Calculated properties

1. reaction Pt(CH3)3* → Pt(CH3)2* + CH3* on Si-terminated PtSi(011) (axes b < a < c): harmonic transition-state theory on r2SCAN+rVV10//rev-vdW-DF2 (remark: the same calculation in rev-vdW-DF2 missed its lab check on barriers; a pose with a barely broken bond is lower; no saddle was found on the path) log10 of the backward rate constant in s⁻¹ (300 °C, per site at unit coverages) -2.8
2. the reaction Mo((CH3)3CN)2Cl2* → Mo(CH3C(CH2)(CH3)N)((CH3)3CN)Cl2* + H* on Mo(110) precovered with 6.8 N per nm², 1.75 nm² cell: harmonic transition-state theory on r2SCAN+rVV10//rev-vdW-DF2 (remark: the same calculation in rev-vdW-DF2 missed its lab check on clean surfaces' barriers; the surface itself rearranges; the layer rearranges into a higher form than its reference, and a lower one may exist) log10 of the backward rate constant in s⁻¹ (300 °C, per site at unit coverages) 0.2, log10 of the reaction probability per collision from the gas (300 °C, if the layer doesn't block it) 0.0
3. step CpTiCl3 + AlCl2 -> CpTiCl2 + AlCl3 (all species adsorbed) on Al-terminated gamma-TiAl(110): harmonic transition-state theory on optB88-vdW//rev-vdW-DF2 (remark: the same calculation in rev-vdW-DF2 missed its lab check on barriers; the program warned about an electronic state; the saddle is only one stage's, and another may be higher; DFT didn't follow the whole path) log10 of the backward rate constant in s⁻¹ (300 °C, per site at unit coverages) 4.6
4. reaction RhO(Cp)* → Rh(Cp)* + O* on Rh(211): harmonic transition-state theory on r2SCAN+rVV10//rev-vdW-DF2 (remark: the same calculation in rev-vdW-DF2 missed its lab check on barriers; the barrier may be far too high, as the path may not begin at the reactant's lowest pose; the slab's lower magnetic state isn't used) log10 of the backward rate constant in s⁻¹ (300 °C, per site at unit coverages) 7.9